DFT results

compound	system	functional	remark	lower frequency of the two P modes orthogonal to the reaction coordinate in a rigid host [1/cm]	higher of the two P vibrational frequencies perpendicular to the path (host atoms fixed) [1/cm]
the transition state for diffusion of P into the stepped Ir(211) surface	1.4 P atoms/nm², between its most stable site up to 2.15 Å deep and that 2.15 to 4.3 Å deep	rev-vdW-DF2	the saddle leads to a state with a displaced host atom	437	495